DFT-LDA run on Cr4SnS8 in F-43m, (001) surface, 10.0 Å film finished: density of states within about 0.2 eV of the Fermi level = 0.296 states/eV per atom, spin polarisation near the Fermi level = 77.55 %, largest spin moment on one atom = 2.866 μB
DFT-LDA run on NiS₂, (100) slab, thickness: approx. 9 Å finished: density of states within about 0.2 eV of the Fermi level = 0.709 states/eV per atom
r2SCAN+SOC run on hexagonal Mg₂RhSi in P6₃/mmc finished: density of states within about 0.2 eV of the Fermi level = 0.208 states/eV per atom
DFT-LDA run on tetragonal TiPd₂Zn₃ in P4mm, (110) slab, slab thickness = 4.5 Å finished: density of states within about 0.2 eV of the Fermi level = 0.868 states/eV per atom, largest spin moment on one atom = 0.247 μB
DFT-LDA run on rhombohedral Sr₄Pt₂Au in R3̄m, (101̄1) slab, slab thickness = 8.8 Å finished: density of states within about 0.2 eV of the Fermi level = 0.723 states/eV per atom
DFT (PBEsol) run on Ti2Nb3N5 in C2/m finished: density of states within about 0.2 eV of the Fermi level = 0.439 states/eV per atom
HSE06 hybrid DFT run on orthorhombic ScNiGa₂ in Cmcm finished: density of states within about 0.2 eV of the Fermi level = 0.294 states/eV per atom
BLYP run on Nb₂Co, (101) slab, thickness: approx. 10 Å finished: density of states within about 0.2 eV of the Fermi level = 1.171 states/eV per atom
r2SCAN meta-GGA run on monoclinic Pd₂Au₃Sn₂ in C2/m, (100) slab, slab thickness = 9.2 Å (remark: doubtful) finished: density of states within about 0.2 eV of the Fermi level = 0.267 states/eV per atom
WC run on NbRhAu in I4mm, (110) surface, 11.9 Å film finished: density of states within about 0.2 eV of the Fermi level = 0.654 states/eV per atom
BEEF-vdW run on trigonal Ta₂Nb₂CN in P3m1, (112̄0) slab, slab thickness = 9.3 Å finished: density of states within about 0.2 eV of the Fermi level = 0.685 states/eV per atom
r2SCAN meta-GGA run on orthorhombic Ni₂AuZn in Pmmn, (100) slab, slab thickness = 8.5 Å (remark: doubtful: the cells may differ in a second way, such as a distortion that only some of them made, so their differences needn't come from the stated change) finished: density of states within about 0.2 eV of the Fermi level = 0.976 states/eV per atom